r²SCAN run on 4H-carborundum, substitutional Mg on the Si site neighboring a missing Si atom, both defects at cubic (k) sites of the Si sublattice, net magnetic moment 1 μB at q = -1 and 2 μB at q = -2, not the lowest-energy form but a metastable one at q = -2 (remark: the same atoms are lower as another defect; may be a broken-symmetry spin state; the spin is unsure; the pair isn't bound at some charges) finished: mass-weighted displacement ΔQ between the charge states (-1/-2) = 3.63 amu^½ Å, largest displacement of an atom between the charge states (-1/-2) = 0.76 Å
r2SCAN+rVV10 run on LaF3 (0001) surface, ligand transfer F* + TiBr4 → Br* + TiFBr3, which hands Br to a top La atom (originally bonded to 9 F), 1.33 nm² surface cell finished: zero-point correction to the adsorption energy before reaction = 0.02 eV
HISS run on V_Si near the SiO2/4H-SiC(11-20) interface, 6.8 Å into the 4H-SiC from interface 1, at a site bonded to 4 C, Fermi level at the VBM of 4H-SiC, against Si (remark: one site in one model; not checked against measurements) finished: formation energy (charge -1) = 9.98 eV, formation energy (charge -2) = 12.93 eV, formation energy (charge -3) = 16.23 eV, formation energy (charge -4) = 20.07 eV
r2SCAN with half a core hole run on amorphous In-Ga-O with In:Ga = 2:1, O atom (neighbours Ga at 1.86 Å (which has 3 O), In at 2.06 Å (5 O), In at 2.11 Å (5 O); 2.39 Å from the defect) at an O vacancy (charge 0; the missing O was bonded to 2 In and 1 Ga; nearest metals Ga at 1.6 Å, In at 1.9 Å, In at 2.6 Å, Ga at 3.1 Å and In at 3.6 Å), 1 eV broadening, energies calibrated against the measured ZnO peak (remark: such values missed their lab check; a learned potential made the glass) finished: onset of the O K-edge absorption (where the cross-section reaches 0.25 Mb) = 531.27 eV, centroid of the O K-edge absorption (over 528 to 548 eV) = 538.68 eV, peak energy of the O K-edge absorption (1st of 3 peaks) = 532.6 eV, peak energy of the O K-edge absorption (2nd of 3 peaks) = 538.2 eV, peak energy of the O K-edge absorption (3rd of 3 peaks) = 546.8 eV
RPBE ΔSCF on r2SCAN+rVV10 geometries run on bare NiSi(010), in the setting Pnma, whose b is the shortest axis, surface Ni atom (bonded to 4 Si, and to N and Ta of the adsorbate; 0.4 Å above the adsorbate-free surface's top heavy atom) beside reacted Ta(NMe2)5 (split into C8H24N4Ta (on Ni and Si) and C2H6N (on Ni and Si)), coverage 0.44 per nm² (remark: its lab check passed, but had no case like this; the thin slab distorts; the surface is metastable, as it has a lower form; other products may be lower) finished: core-level Ni 2p3/2 binding-energy shift (relative to the substrate's own line) = -0.55 eV
HSE06-D3(BJ)//r2SCAN+rVV10 run on (2×1)-reconstructed Si(100) surface with each dimer atom capped by a single H, etch step (*Si)2(*SiH)Si• + SF4(g) → (*Si)2(*SiH)SiF + SF3(g) (the dangling bond taking F from SF4), 1.18 nm² surface cell (remark: a structure isn't fully relaxed; its k-points omit Γ, so the gap may be too wide) finished: theoretical gap of the thin slab with its surface states (after the step, with any gaseous product gone) = 2.09 eV, highest occupied level of the slab (after the step, with any gaseous product gone, relative to vacuum) = -5.70 eV, lowest unoccupied level of the slab (after the step, with any gaseous product gone, relative to vacuum) = -3.62 eV
RPBE on r2SCAN geometries run on HfN in Fm-3m, Be migration by the vacancy mechanism, on N's site, paired with a vacancy of N (remark: the same calculation in r2SCAN missed its lab check) finished: activation energy of diffusion at a fixed vacancy concentration = 3.63 eV
GGA-PBEsol run on zinc-blende-type ZnO alloyed with Na and In at cation fractions of 8.33% and 8.33%, respectively, no applied stress, one SQS realization with cell contents Zn40Na4In4O48 (remark: not checked against measurements) finished: lattice constant a = 4.618 Å
harmonic transition-state theory on r2SCAN+rVV10//rev-vdW-DF2 run on SiH3CH3* → SiH2CH3* + H* on Co/Si-terminated CoSi(100) with 3.2 Me-amd per nm², 1.56 nm² cell, Me-amd: N,N'-dimethylacetamidinate (remark: the same calculation in rev-vdW-DF2 missed its lab check on clean surfaces' barriers; the layer rearranges into a lower form than its reference; the layer has a lower arrangement that the search missed; the slab's lower magnetic state isn't used) finished: log10 of the backward rate constant in s⁻¹ (300 °C, per site at unit coverages) = 5.8
DD-PBE0 on HSE06 geometries run on zinc-blende Si0.5Ge0.5, substitutional W on the Si site, an ordered alloy, charge 0, spin 1, about Td symmetry, nucleus: Si with 4 Ge at 2.40 Å, 3.95 Å from the atom with the most spin, mean of 12 alike (remark: the isotropic part lacks core polarization) finished: isotropic ²⁹Si hyperfine coupling a = -18.9 MHz, axial ²⁹Si hyperfine coupling b (A∥ = a + 2b) = -1.06 MHz
r²SCAN run on In-Ga-Zn oxide (amorphous, 2:3:1 metal atomic ratio), O atom (bonded to 4 In; 3.64 Å from the defect) at an O vacancy (charge 0; the missing O was bonded to 2 In, 1 Ga and 1 Zn; nearest metals Zn at 1.6 Å, Ga at 1.7 Å, In at 2.4 Å, In at 2.6 Å and In at 3.5 Å) (remark: not checked against measurements; a learned potential made the glass; with the core hole its sign may differ) finished: initial-state O 1s binding-energy shift (relative to its element's mean in the defect-free film) = 0.13 eV, initial-state O 1s binding-energy shift (relative to the same atom without the defect) = 0.07 eV
harmonic transition-state theory on rev-vdW-DF2 run on decomposition of SiI3CH3* into SiI2CH3* and I* over Si/Ti-terminated TiSi2(131) in the C54 phase (lattice constants ordered a < b < c) (remark: this method missed its lab check on barriers; it probably has a faster way to split; further bonds break past the saddle) finished: log10 of the backward rate constant in s⁻¹ (300 °C, per site at unit coverages) = 2.2, log10 of the reaction probability per collision from the gas (300 °C) = 0.0
r2SCAN+rVV10 run on α-cristobalite SiO2(101) slab bearing 4.9 single silanols (≡Si-OH) per square nanometer of surface, gain peak (mostly the B-O stretch of OH bonded to B) in the infrared difference spectrum (after less before, reacting groups only, field normal to the surface, 20 cm-1 line width) of the step B-O-H* + Hf(NMe2)4 → B-O-Hf(NMe2)3* + HNMe2 (earlier: BCl3 binds at O-H and loses Cl as HCl, then H2O replaces the grafted group's Cl with OH, releasing HCl (twice)), cell area 1.6 nm² (remark: such values missed their lab check in r2SCAN+rVV10; the product may have lower forms) finished: harmonic wavenumber = 1313 cm-1
r²SCAN run on In-Ga-Zn oxide (amorphous, 10:1:1 metal atomic ratio), O atom (bonded to 4 In; 3.37 Å from the defect) at an O vacancy (charge 0; the missing O was bonded to 4 In; nearest metals In at 1.4 Å, In at 2.1 Å, In at 2.2 Å, In at 2.5 Å and In at 3.8 Å) (remark: not checked against measurements; a learned potential made the glass; it may ionize in a larger cell; with the core hole its sign may differ) finished: initial-state O 1s binding-energy shift (relative to its element's mean in the defect-free film) = 0.57 eV, initial-state O 1s binding-energy shift (relative to the same atom without the defect) = 0.07 eV
r²SCAN run on tetragonal niobium monophosphide in I41md, No. 109, isolated 0.67 nm thick (100) slab, slab of 4 atomic layers, ordered F adlayer (2.6 atoms/nm²) on the top surface, 300 K, transport along [001] (remark: not checked against measurements) finished: ballistic conductance per width (Fermi level shifted by -0.2 eV) = 1.25 G₀/nm, ballistic conductance per width (Fermi level shifted by -0.1 eV) = 1.89 G₀/nm, ballistic conductance per width (Fermi level shifted by +0.1 eV) = 1.98 G₀/nm, ballistic conductance per width (Fermi level shifted by +0.2 eV) = 1.50 G₀/nm
r2SCAN on HSE06 geometries run on anatase TiO2 in I41/amd, Cr on Ti's site, charge +1, spin 1/2, about Cs symmetry, nucleus: O with 2 Ti at 1.93 to 1.96 Å and 1 Cr at 1.98 Å, 1.98 Å from the atom with the most spin finished: quadrupole coupling eQVzz/h of ¹⁷O = -2.78 MHz, net spin on the atom (in its Voronoi cell) = -0.014 electrons